ordered GeSe0.5Te0.5 [Cm, monoclinic] was studied in PBEsol, where its heat of formation equals -0.17 eV per atom.
In4Ga2Al2Sb5As3 [Pm, monoclinic] was studied in LDA, where its heat of formation equals -0.13 eV per atom.